InGaZnO4 (amorphous), In atom (neighbours O at 2.04, 2.07, 2.12, 2.14 and 2.20 Å; nearest metal Ga at 3.15 Å; 3.76 Å from the defect) at an O vacancy holding one H (charge 0; as H on metal; the missing O was bonded to 1 In, 2 Ga and 1 Zn; nearest metals Ga at 1.8 Å, Zn at 2.1 Å, In at 2.3 Å, Ga at 2.4 Å and In at 3.3 Å) by HSE06 on r²SCAN geometries (remark: a learned potential made the glass; it may ionize in a larger cell; this form is never the stable one in HSE06) -> s-projected atomic spin population (PAW sphere) 0.004 electrons, p-electron spin moment of the atom within its PAW sphere 0.002 electrons, on-site d spin population (PAW sphere) 0.000 electrons